Computed values

As measured, MnF2 (rutile, P42/mnm) has an ordered moment of 5 μB (for Mn). PBEsol+SOC gives manganese(II) fluoride (I4/mmm) a largest atomic spin magnetic moment of 4.567 Bohr magnetons and a maximum absolute local orbital moment of 0.001 Bohr magnetons.

DFT (r2SCAN) predicts that Sr2AuZn (P21/m) (+1.5% biaxial strain in the (001) plane, other dimensions held) has an avg. NN distance r_NN of 2.996 Å, a distance from zinc to the closest atom in its first coordination shell of 2.700 Å and a longest Zn bond length in the first coordination shell of 2.700 Å.